According to PBE, NiCoV2Si8 (C2/m) has a density of electronic states g(E) within roughly 0.4 eV on either side of the Fermi level of 0.479 states/eV per atom.